InGaZnO4 (amorphous, low density, 4.75 g/cm³), Zn atom (bonded to 3 O; 3.21 Å from the defect) at an O vacancy holding one H (charge -1; as H on metal; the missing O was bonded to 1 In and 2 Ga; nearest metals Ga at 1.6 Å, Ga at 1.8 Å, In at 2.3 Å, Zn at 3.2 Å and Zn at 3.2 Å) | LAK on r2SCAN geometries (remark: such values missed their lab check; a learned potential made the glass; metals trap two of the electrons, and in HSE06 such forms are almost never as stable as charge +1) | ⁶⁷Zn C_Q 51.8 MHz